Simulation summary

NiMnP6 in C2/m, no. 12 / DFT (r2SCAN) / main component Vzz of the EFG tensor at Mn: -4.77 ×10²¹ V/m² / EFG asymmetry (Mn): 0.65 / magnitude of CQ(Mn): 38.0 MHz / max. NQR freq. (Mn): 10.7 MHz / main component Vzz of the EFG tensor at Ni: -2.47 ×10²¹ V/m² / EFG asymmetry (Ni): 0.53
YLaSb2O8 in I-4, no. 82 / DFT (r2SCAN) / main component Vzz of the EFG tensor at La: -2.92 ×10²¹ V/m² / EFG asymmetry (La): 0.00 / magnitude of CQ(La): 14.6 MHz / max. NQR freq. (La): 3.12 MHz / main component Vzz of the EFG tensor at Y: -0.113 ×10²¹ V/m² / EFG asymmetry (Y): 0.00
Pd5FeV2 in Pbam, no. 55 / DFT (r2SCAN) / main component Vzz of the EFG tensor at V: -1.25 ×10²¹ V/m² / EFG asymmetry (V): 0.60 / magnitude of CQ(V): 1.58 MHz / max. NQR freq. (V): 0.325 MHz / main component Vzz of the EFG tensor at Fe: 1.19 ×10²¹ V/m² / EFG asymmetry (Fe): 0.09
Y2MgCu16 in R3m / DFT (r2SCAN) / main component Vzz of the EFG tensor at Mg: 0.69 ×10²¹ V/m² / EFG asymmetry (Mg): 0.00 / magnitude of CQ(Mg): 3.33 MHz / max. NQR freq. (Mg): 0.998 MHz
HgGeAsBr in P3m1, no. 156 / r2SCAN+rVV10 / main component Vzz of the EFG tensor at Ge: 0.99 ×10²¹ V/m² / EFG asymmetry (Ge): 0.00 / magnitude of CQ(Ge): 4.69 MHz / max. NQR freq. (Ge): 0.782 MHz / main component Vzz of the EFG tensor at As: -10.7 ×10²¹ V/m² / EFG asymmetry (As): 0.00
CdNa6Br2Cl6 in Fm-3m, no. 225 / r2SCAN+rVV10 / main component Vzz of the EFG tensor at Cl: 4.05 ×10²¹ V/m² / EFG asymmetry (Cl): 0.00 / magnitude of CQ(Cl): 8.00 MHz / max. NQR freq. (Cl): 4.00 MHz
C2H7K2NO13V2 in P-1, no. 2 / r2SCAN+U+rVV10 / main component Vzz of the EFG tensor at N: 2.92 ×10²¹ V/m² / EFG asymmetry (N): 0.26 / magnitude of CQ(N): 1.45 MHz / max. NQR freq. (N): 1.18 MHz
FrNb(PO4)2 in C2/m / DFT (r2SCAN) / main component Vzz of the EFG tensor at Fr: 8.72 ×10²¹ V/m² / EFG asymmetry (Fr): 0.33 / main component Vzz of the EFG tensor at Nb: 2.78 ×10²¹ V/m² / EFG asymmetry (Nb): 0.67 / magnitude of CQ(Nb): 21.5 MHz / max. NQR freq. (Nb): 3.45 MHz
C22H46N6S2 in P-1, no. 2 / r2SCAN+rVV10 / main component Vzz of the EFG tensor at S: 21.5 ×10²¹ V/m² / EFG asymmetry (S): 0.53 / magnitude of CQ(S): 36.1 MHz / max. NQR freq. (S): 18.9 MHz
Zn2TlNaBr6 in C2/c, no. 15 / r2SCAN+rVV10 / main component Vzz of the EFG tensor at Zn: 2.67 ×10²¹ V/m² / EFG asymmetry (Zn): 0.89 / magnitude of CQ(Zn): 7.88 MHz / max. NQR freq. (Zn): 2.12 MHz
Ga4CuNi2Y in R-3m, no. 166 / DFT (r2SCAN) / main component Vzz of the EFG tensor at Cu: -1.21 ×10²¹ V/m² / EFG asymmetry (Cu): 0.00 / magnitude of CQ(Cu): 6.42 MHz / max. NQR freq. (Cu): 3.21 MHz
EuCo2(AsO4)2 in R-3 / r2SCAN+U / main component Vzz of the EFG tensor at Eu: 5.17 ×10²¹ V/m² / EFG asymmetry (Eu): 0.00 / magnitude of CQ(Eu): 113 MHz / max. NQR freq. (Eu): 33.9 MHz / main component Vzz of the EFG tensor at Co: 10.4 ×10²¹ V/m² / EFG asymmetry (Co): 0.00
ScLa2Ca in R-3m, no. 166 / DFT (r2SCAN) / main component Vzz of the EFG tensor at Ca: -2.23 ×10²¹ V/m² / EFG asymmetry (Ca): 0.00 / magnitude of CQ(Ca): 2.20 MHz / max. NQR freq. (Ca): 0.471 MHz / main component Vzz of the EFG tensor at La: -7.27 ×10²¹ V/m² / EFG asymmetry (La): 0.00
NiLi2H6 in Fm-3m, no. 225 / DFT (r2SCAN) / main component Vzz of the EFG tensor at Li: 0.00 ×10²¹ V/m² / main component Vzz of the EFG tensor at Ni: 0.00 ×10²¹ V/m² / main component Vzz of the EFG tensor at H: 1.15 ×10²¹ V/m² / EFG asymmetry (H): 0.00 / magnitude of CQ(H): 0.080 MHz / max. NQR freq. (H): 0.060 MHz
GaPtMo3N in P213, no. 198 / DFT (r2SCAN) / main component Vzz of the EFG tensor at Mo: 7.28 ×10²¹ V/m² / EFG asymmetry (Mo): 0.57 / magnitude of CQ(Mo): 3.88 MHz / max. NQR freq. (Mo): 1.10 MHz / main component Vzz of the EFG tensor at Ga: -1.22 ×10²¹ V/m² / EFG asymmetry (Ga): 0.00
Zr7Cs3BCl20 in R-3c, no. 167 / r2SCAN+rVV10 / main component Vzz of the EFG tensor at Cs: -2.39 ×10²¹ V/m² / EFG asymmetry (Cs): 0.78 / magnitude of CQ(Cs): 0.198 MHz / max. NQR freq. (Cs): 0.040 MHz / main component Vzz of the EFG tensor at B: 0.00 ×10²¹ V/m²
NpLuPO in Pmc21, no. 26 / DFT (r2SCAN) / main component Vzz of the EFG tensor at O: 1.06 ×10²¹ V/m² / EFG asymmetry (O): 0.45 / magnitude of CQ(O): 0.653 MHz / max. NQR freq. (O): 0.189 MHz
Au6RhSc2 in C2/m, no. 12 / DFT (r2SCAN) / main component Vzz of the EFG tensor at Sc: 0.75 ×10²¹ V/m² / EFG asymmetry (Sc): 0.28 / magnitude of CQ(Sc): 3.97 MHz / max. NQR freq. (Sc): 0.845 MHz / main component Vzz of the EFG tensor at Rh: -10.0 ×10²¹ V/m² / EFG asymmetry (Rh): 0.62
HfTi2Ni2Pd2As4 in Pm / DFT (r2SCAN) / main component Vzz of the EFG tensor at Hf: -11.9 ×10²¹ V/m² / EFG asymmetry (Hf): 0.72 / magnitude of CQ(Hf): 969 MHz / max. NQR freq. (Hf): 196 MHz
WZnSr2O6 in P21/c, no. 14 / DFT (r2SCAN) / main component Vzz of the EFG tensor at Sr: -3.32 ×10²¹ V/m² / EFG asymmetry (Sr): 0.57 / magnitude of CQ(Sr): 24.5 MHz / max. NQR freq. (Sr): 3.98 MHz / main component Vzz of the EFG tensor at Zn: 0.34 ×10²¹ V/m² / EFG asymmetry (Zn): 0.18
SiO2 in Ima2 / DFT (r2SCAN) / main component Vzz of the EFG tensor at Si: 0.61 ×10²¹ V/m² / EFG asymmetry (Si): 0.55
Sr2Pd4InBi3 in P-4m2 / r2SCAN+rVV10 / main component Vzz of the EFG tensor at Sr: -1.11 ×10²¹ V/m² / EFG asymmetry (Sr): 0.65 / magnitude of CQ(Sr): 8.17 MHz / max. NQR freq. (Sr): 1.31 MHz / main component Vzz of the EFG tensor at In: -6.02 ×10²¹ V/m² / EFG asymmetry (In): 0.00
CsReO2F4 in P-421m / r2SCAN+rVV10 / main component Vzz of the EFG tensor at Cs: 8.92 ×10²¹ V/m² / EFG asymmetry (Cs): 0.68 / magnitude of CQ(Cs): 0.740 MHz / max. NQR freq. (Cs): 0.151 MHz / main component Vzz of the EFG tensor at Re: 28.8 ×10²¹ V/m² / EFG asymmetry (Re): 0.62
K2Sn3Br8 in C2/m / r2SCAN+rVV10 / main component Vzz of the EFG tensor at K: -0.82 ×10²¹ V/m² / EFG asymmetry (K): 0.04 / magnitude of CQ(K): 1.19 MHz / max. NQR freq. (K): 0.595 MHz
ScLiCs2Sb2 in Ibam, no. 72 / r2SCAN+rVV10 / main component Vzz of the EFG tensor at Sb: 9.67 ×10²¹ V/m² / EFG asymmetry (Sb): 0.25 / magnitude of CQ(Sb): 127 MHz / max. NQR freq. (Sb): 37.6 MHz
Ca2MgPd2Ga5 in P4/mbm / DFT (r2SCAN) / main component Vzz of the EFG tensor at Ca: -3.75 ×10²¹ V/m² / EFG asymmetry (Ca): 0.32 / magnitude of CQ(Ca): 3.70 MHz / max. NQR freq. (Ca): 0.784 MHz / main component Vzz of the EFG tensor at Mg: -0.57 ×10²¹ V/m² / EFG asymmetry (Mg): 0.00
BiCu6Se6 in Pnma / DFT (r2SCAN) / main component Vzz of the EFG tensor at Bi: -19.0 ×10²¹ V/m² / EFG asymmetry (Bi): 0.08 / magnitude of CQ(Bi): 194 MHz / max. NQR freq. (Bi): 32.3 MHz
Ti3Ni4Ge2Si2 in Immm / DFT (r2SCAN) / main component Vzz of the EFG tensor at Ni: 1.40 ×10²¹ V/m² / EFG asymmetry (Ni): 0.23 / magnitude of CQ(Ni): 5.47 MHz / max. NQR freq. (Ni): 2.76 MHz / main component Vzz of the EFG tensor at Ge: 7.76 ×10²¹ V/m² / EFG asymmetry (Ge): 0.60
Sn2Ba5Te2 in Cmce, no. 64 / r2SCAN+rVV10 / main component Vzz of the EFG tensor at Sn: 20.9 ×10²¹ V/m² / EFG asymmetry (Sn): 0.13 / main component Vzz of the EFG tensor at Te: 0.68 ×10²¹ V/m² / EFG asymmetry (Te): 0.65
GaTi3CN in P-3m1, no. 164 / DFT (r2SCAN) / main component Vzz of the EFG tensor at N: 0.14 ×10²¹ V/m² / EFG asymmetry (N): 0.00 / magnitude of CQ(N): 0.070 MHz / max. NQR freq. (N): 0.053 MHz
Al10Fe2Y in Cmcm, no. 63 / DFT (r2SCAN) / main component Vzz of the EFG tensor at Y: 0.76 ×10²¹ V/m² / EFG asymmetry (Y): 0.54 / main component Vzz of the EFG tensor at Fe: 0.88 ×10²¹ V/m² / EFG asymmetry (Fe): 0.48
AlNi2Sc4Ge4 in C2/m, no. 12 / DFT (r2SCAN) / main component Vzz of the EFG tensor at Ni: -0.95 ×10²¹ V/m² / EFG asymmetry (Ni): 0.45 / magnitude of CQ(Ni): 3.74 MHz / max. NQR freq. (Ni): 1.93 MHz / main component Vzz of the EFG tensor at Al: -0.68 ×10²¹ V/m² / EFG asymmetry (Al): 0.72